Calculated properties

V-Cr-Ru compound VCrRu2 (space group P4/mmm); SevenNet-l3i5 (machine-learned potential); ΔH_mix relative to VRu (Pm-3m) and CrRu (Pm-3m) -10.31 meV/atom
V-Cr-Ru compound V3CrRu4 (space group Im-3m); DFT (PBEsol) (remark: doubtful: the cell and its end members may not have kept one structure); ΔH_mix relative to VRu (Pm-3m) and CrRu (Pm-3m) -24.29 meV/atom